crystal	space group	case	functional	remark	result
Ca2PdF6	Cmce	-	r²SCAN	-	ε(0) 6.7
K2PdCl4	P4/mmm	at 300 K	r²SCAN+rVV10	-	lattice thermal conductivity κL of an individual 100 nm crystallite along the a axis 0.83 W/(m K); intragrain lattice thermal conductivity along b for a grain size of 100 nm 0.83 W/(m K); grain-interior phonon thermal conductivity parallel to c at 100 nm grain size 0.72 W/(m K)
Cu2SiSe3	Cmc21	-	r²SCAN + SOC	The undoped crystal's own electrons and holes change the coefficient by 10 μV/K or more up to 10¹⁸ per cm³ at 900 K, and the second set's often at heavier doping and lower temperature too. Those values hang on the gap, and on giving electrons and holes the same relaxation time. r2SCAN usually makes a gap too narrow. HSE06 gives these bands a gap of 1.68 eV	intrinsic Saa(600 K) -413 μV/K; intrinsic Saa(900 K) -289 μV/K; Sb (undoped, 600 K) -381 μV/K; Sb (undoped, 900 K) -221 μV/K; Seebeck tensor component Scc at 600 K without doping -552 μV/K; Seebeck tensor component Scc at 900 K without doping -319 μV/K
BaSrPd2In4	Amm2	-	r²SCAN	-	phonon cutoff energy 20 meV
lead bromoiodide (PbIBr)	Pnma	-	r²SCAN+rVV10	-	vibrational free energy at 50 K 11 meV per atom; vibrational free energy at 100 K 0.0 meV per atom; vibrational free energy at 200 K -38 meV per atom; vibrational free energy at 298 K -88 meV per atom; vibrational free energy at 600 K -286 meV per atom; vibrational free energy at 1000 K -610 meV per atom
DyAgSe2	P212121	-	r²SCAN	-	frequency of the most intense IR-active phonon 123 cm⁻¹; band strength A of the most intense IR absorption 222 km/mol; combined IR intensity of all vibrational modes 917 km/mol; highest polar LO phonon frequency 208 cm⁻¹
Mg3Nb6O11	P-3m1	-	r²SCAN	-	average phonon frequency of the Mg atoms 334 cm⁻¹; average phonon frequency of the Nb atoms 252 cm⁻¹; average phonon frequency of the O atoms 445 cm⁻¹
praseodymium oxysulphide (Pr2O2S)	P-3m1	temperature: 300 K	r²SCAN	-	phonon thermal conductivity 14 W/(m K); phonon thermal conductivity of the isotopically pure crystal 14 W/(m K); lattice thermal conductivity at a crystallite size of 100 nm 7.6 W/(m K); lattice thermal diffusivity (D_lat) 7.5 mm²/s; heat capacity at constant volume (Cv) 1.87 MJ/(m³ K); specific-heat-weighted anharmonic phonon linewidth in percent of frequency 1.2
MgSnSb2	I-42d	temperature: 300 K	r²SCAN+rVV10	-	median mean free path of heat-carrying phonons 340 nm; median phonon group velocity (heat-carrying modes) 1.8 km s⁻¹; median relaxation time τ of the heat carriers 150 ps
Ba3Sn2	P43212	-	HSE06 + SOC	-	600 K conductivity-to-relaxation-time ratio (undoped) 0.010 ×10¹⁸ per Ω m s; 900 K conductivity-to-relaxation-time ratio (undoped) 0.14 ×10¹⁸ per Ω m s
SnSb2O6	P-31m	-	r²SCAN	-	ε(0) 36.2
CoGa2S4	I-4	at 600 K	r²SCAN	-	median mean free path of heat-carrying phonons 71 nm; median phonon group velocity (heat-carrying modes) 2.8 km s⁻¹; median relaxation time τ of the heat carriers 22 ps